DFT results

compound & system & method & remark & result \\
\hline
an O vacancy holding one H in amorphous In-Sc oxide (In:Sc = 5:1) & 5 sampled sites that can trap electrons, Fermi level at the conduction band minimum & HSE06 (relaxed in HSE06) & a learned potential made the glass; not checked against measurements & share of sites whose stable charge is +1 100 % \\
the 180° domain wall on (010) in polar orthorhombic (Pca21) HfO2 & with the tetragonal pattern reversed and the polar layers in register, which is locally Pbca, strained across the polar axis by 0% along a and -1.5% along b & DFT (r2SCAN) & not checked against measurements & barrier for the whole wall to move one step (with oxygen staying in its cation tetrahedron) 603.2 mJ/m²; change in polarization across the wall (with oxygen staying in its cation tetrahedron) 109.1 μC/cm² \\
non-crystalline Ga-Zn oxide of metal composition Ga:Zn = 1:2 & Zn atom (with a share of the trapped electrons; neighbours O at 1.94 and 1.94 Å; nearest metal Ga at 2.47 Å; 1.29 Å from the defect) at an O vacancy (charge 0; the missing O was bonded to 1 Ga and 2 Zn; nearest metals Zn at 1.3 Å, Ga at 1.6 Å, Zn at 2.2 Å, Zn at 3.4 Å and Ga at 3.4 Å) & HSE06 ΔSCF on r²SCAN geometries & not checked against measurements; a learned potential made the glass & core-level Zn 2p binding-energy shift (relative to its element's mean in the defect-free film) -0.03 eV \\
adsorbed Ga monomer on fully F-capped Si(111) (one F per topmost Si) & - & transition-state theory on PBEsol with r²SCAN+rVV10's prefactor & the same calculation in r2SCAN+rVV10 missed its lab check on barriers; an idealized termination & rate per path of hopping in the easiest direction (25 °C) 9.8e+09 s⁻¹; rate per path of hopping in the easiest direction (100 °C) 2.7e+10 s⁻¹ \\